RPBE//r2SCAN+rVV10 predicts that the reaction Hf(NMe2)3* + F* + HNMe2(g) → Hf(NMe2)4* + HF(g) at a top Hf atom (originally bonded to 5 F and 1 O) on amorphous HfO2 (6.7 F nm⁻²) (1.19 nm^2 surface supercell) (remark: not checked against measurements; a state may be metastable; one patch of a glass that a learned potential made; the surface is metastable, as it has a lower form) has a reaction energy of the ligand's uptake of 2.09 eV.

ωB97M-V//r2SCAN+rVV10 gives the reaction Al(CH3)2* + F* + CH4(g) → Al(CH3)3* + HF(g) at a top Al atom (originally bonded to 5 F) on fivefold-coordinated site on the α-AlF3 (01-12) surface (1.92 nm^2 surface supercell) (remark: not checked against measurements; a state may be metastable; includes a rearrangement of the surface) a reaction energy of the ligand's uptake of 3.02 eV.

ωB97M-V//r2SCAN+rVV10 predicts that the reaction Al(acac)* + Hacac(g) → Al(acac)2* + H* (on O) at a top Al atom (originally bonded to 3 O) on pristine α-Al2O3(0001) (1.37 nm^2 surface supercell) (remark: not checked against measurements; a state may be metastable; crowded by its periodic images) has a reaction energy of the ligand's uptake of -2.66 eV.